Simulation summary

crystal  space group  system  theory  result
Zn2SiO4-V  -  Ga atom occupying a Si lattice site (Ga_Si), 1 in 4  HSE06  computed electronic gap between occupied and empty levels 0.000 eV
Al2Fe8Si  C2/m, monoclinic  -  PBEsol  frequency of the lowest Γ-point optical mode (negative values denote imaginary frequencies) 148.9 cm⁻¹
TiCr2  Fd-3m  Y substituting for Cr, 1 in 16  HSE06  substitution energy 3.33 eV
IrB  P4/nmm  -  r2SCAN+SOC  mean atomic volume 10.7 Å^3/atom
scheelite-type MoBaO4  -  Pt atom occupying a Mo lattice site (Pt_Mo), 1 in 4  HSE06  lattice constant c 12.84 angstrom; avg. dopant–NN distance (4 neighbors) 1.829 angstrom; change in average atomic volume -0.651 %
Al2InP2As  P63mc, hexagonal  Ge atom occupying an As lattice site (Ge_As), 1 in 8  PBEsol  substitution energy 1.05 eV
Cs2SiH6  Fm-3m, cubic  -  PET-MAD-S 1.6 (machine-learned potential)  mean atomic volume 17.3 Å^3/atom
Au6BaGe  R-3m, rhombohedral  -  r2SCAN  formation energy from the elements -0.32 eV/atom